Crystal, Symmetry, Case, Functional, Result
MnTe2Zr6, P-62m, "(11-20) slab, outermost layer Zr, subsurface 2 Zr and, on the other side, outermost layer Zr, subsurface 2 Zr and MnTe2", DFT (r2SCAN), mean surface energy 1.32 J/m²; mean tensile surface stress averaged over directions 0.8 N/m
CuHfS3Tl, Cmcm, "(021) slab, outermost layer Cu, subsurface S and, on the other side, outermost layer S, subsurface Hf", DFT (r2SCAN), mean surface energy 0.39 J/m²; mean tensile surface stress averaged over directions 0.1 N/m
Cr2Te4Ti, C2/m, "(001) slab, outermost layer Cr, subsurface Te and, on the other side, outermost layer Te, subsurface Ti", r2SCAN+rVV10, mean surface energy 0.86 J/m²; mean tensile surface stress averaged over directions 0.5 N/m
AuGeP, C2, "(110) slab, outermost layer P, subsurface Au and, on the other side, outermost layer Ge, subsurface Au", DFT (r2SCAN), mean surface energy 1.13 J/m²; mean tensile surface stress averaged over directions 0.2 N/m
Bi4In2S9, P-3c1, "(0001) surface, ending in Bi over 3 S and Bi and, on the other side, ending in In over 3 S", r2SCAN+rVV10, mean surface energy 0.32 J/m²; mean tensile surface stress averaged over directions 1.0 N/m
OTi3, P-31c, "(0001) slab, outermost layer half a plane of O, subsurface 3 Ti", DFT (r2SCAN), mean surface energy 1.97 J/m²; mean tensile surface stress averaged over directions 0.4 N/m
Hf2Ni3Rh3, Pmmm, "(001) slab, outermost layer NiRh, subsurface HfNi and, on the other side, outermost layer HfNi, subsurface 2 Rh", DFT (r2SCAN), mean surface energy 2.57 J/m²; mean tensile surface stress averaged over directions 1.6 N/m
In2Te3, Cc, "(110) slab, outermost layer half a plane of In, subsurface Te and, on the other side, outermost layer half a plane of In, subsurface Te, Te, In and In", r2SCAN+rVV10, mean surface energy 0.41 J/m²; mean tensile surface stress averaged over directions 0.1 N/m
calcite-type BO3V, -, "(10-11) slab, outermost layer half a plane of BO, subsurface O", r2SCAN+U, mean surface energy 1.61 J/m²; filled surface states above valence top 0.81 eV; mean tensile surface stress averaged over directions -0.6 N/m
Ag3AuY4, P4/mmm, "(001) slab, outermost layer Ag, subsurface Y, Ag, Y and Au and, on the other side, outermost layer Y, subsurface Ag, Y and Au", DFT (r2SCAN), mean surface energy 1.27 J/m²; mean tensile surface stress averaged over directions 0.7 N/m
Be12Mo, I4/mmm, "(110) slab, outermost layer 2 Be, subsurface 2 Be and 2 Be and, on the other side, outermost layer 2 Be, subsurface 2 Be and MoBe2", DFT (r2SCAN), mean surface energy 2.50 J/m²; mean tensile surface stress averaged over directions 2.2 N/m
Mg3O6W, R-3, "(11-20) slab, outermost layer O, subsurface 2 Mg and, on the other side, outermost layer O, subsurface Mg", DFT (r2SCAN), mean surface energy 1.11 J/m²; filled surface states above valence top 0.74 eV; empty surface states below conduction bottom 0.12 eV; mean tensile surface stress averaged over directions 0.4 N/m